tetragonal AlB$_{2}$P$_{2}$As in I$\bar{4}$m2, no. 119, (100)-oriented surface, slab thickness = 8.6 Å | r2SCAN | mean nearest-neighbor separation 2.055 Å | film thickness measured between the outermost atomic centers 7.485 Å | separation of the closest pair of atoms 1.903 Å
AlB2-type TaB$_{2}$ in P6/mmm, no. 191, (11$\bar{2}$0)-oriented surface, slab thickness = 4.6 Å | r2SCAN | mean nearest-neighbor separation 1.980 Å | film thickness measured between the outermost atomic centers 3.092 Å | separation of the closest pair of atoms 1.758 Å
monoclinic YClBr$_{2}$ in C2/m, no. 12, 2D sheet, 2 monolayers | r2SCAN+D3(BJ) | mean nearest-neighbor separation 2.720 Å | out-of-plane distance between the outermost atoms 9.559 Å | avg. interlayer spacing 6.365 Å
rhombohedral Bi$_{2}$CaLi$_{2}$Na$_{2}$ in R$\bar{3}$m, no. 166, (11$\bar{2}$0)-oriented surface, slab thickness = 12.3 Å | HSE06 | mean nearest-neighbor separation 2.988 Å | film thickness measured between the outermost atomic centers 10.29 Å | separation of the closest pair of atoms 2.792 Å
Sc2HfPd3Ge3 in Amm2, (110) surface, 3.7 Å film | r2SCAN | mean nearest-neighbor separation 2.542 Å | film thickness measured between the outermost atomic centers 3.129 Å | separation of the closest pair of atoms 2.424 Å
tetragonal AuVNb$_{2}$ in P4/mmm, no. 123, (110)-oriented surface, slab thickness = 6.8 Å | r2SCAN | mean nearest-neighbor separation 2.654 Å | film thickness measured between the outermost atomic centers 4.522 Å | separation of the closest pair of atoms 2.551 Å
Pd7Ni5, (100) film, about 11 Å thick, with Au for the outermost Ni | PBEsol | mean nearest-neighbor separation 2.557 Å | out-of-plane distance between the outermost atoms 9.418 Å | nearest-neighbour distance from a substitution site to the rest of the slab 2.695 Å
tetragonal BiAlNi$_{2}$Ti$_{2}$ in I$\bar{4}$2d, no. 122, (110)-oriented surface, slab thickness = 4.1 Å | PBEsol | mean nearest-neighbor separation 2.349 Å | film thickness measured between the outermost atomic centers 2.934 Å | separation of the closest pair of atoms 2.246 Å
trigonal Eu$_{2}$O$_{2}$S in P$\bar{3}$m1, no. 164, (10$\bar{1}$1)-oriented surface, slab thickness = 5.9 Å | PBEsol | mean nearest-neighbor separation 2.270 Å | film thickness measured between the outermost atomic centers 4.659 Å | separation of the closest pair of atoms 2.115 Å
monoclinic Ga$_{5}$P$_{3}$As$_{2}$ in C2, no. 5, (100)-oriented surface, slab thickness = 13.1 Å | r2SCAN | mean nearest-neighbor separation 2.405 Å | film thickness measured between the outermost atomic centers 12.17 Å | separation of the closest pair of atoms 2.340 Å
tetragonal HgRb$_{2}$GeSe$_{4}$ in I$\bar{4}$2m, no. 121, (001)-oriented surface, slab thickness = 17.3 Å | r2SCAN | mean nearest-neighbor separation 2.670 Å | film thickness measured between the outermost atomic centers 17.03 Å | separation of the closest pair of atoms 2.329 Å
rhombohedral YLaSeS in R3m, no. 160, (11$\bar{2}$0)-oriented surface, slab thickness = 16.1 Å | r2SCAN | mean nearest-neighbor separation 2.788 Å | film thickness measured between the outermost atomic centers 14.55 Å | separation of the closest pair of atoms 2.606 Å
Cd2SnSiP4 in I-4, (100) surface, 5.8 Å film | HSE06 | mean nearest-neighbor separation 2.361 Å | film thickness measured between the outermost atomic centers 5.361 Å | separation of the closest pair of atoms 2.238 Å
Y3Cu4Zn2 in C2/m, (110) surface, 3.9 Å film | r2SCAN | mean nearest-neighbor separation 2.574 Å | film thickness measured between the outermost atomic centers 2.971 Å | separation of the closest pair of atoms 2.478 Å
cubic SnCoFeTi in F$\bar{4}$3m, no. 216, (110)-oriented surface, slab thickness = 6.3 Å | r2SCAN (remark: doubtful) | mean nearest-neighbor separation 2.590 Å | film thickness measured between the outermost atomic centers 4.679 Å | separation of the closest pair of atoms 2.516 Å
trigonal Sn$_{2}$TaTi$_{3}$ in P$\bar{3}$m1, no. 164, (10$\bar{1}$0)-oriented surface, slab thickness = 12.1 Å | r2SCAN | mean nearest-neighbor separation 2.761 Å | film thickness measured between the outermost atomic centers 11.13 Å | separation of the closest pair of atoms 2.700 Å